First-principles data

orthorhombic AuAl16Ti7O40(001) surface [Fmm2]; r²SCAN; surface energy: 1.27 J/m2
orthorhombic NbMo(110) surface [Cmmm]; r²SCAN; surface energy: 2.96 J/m2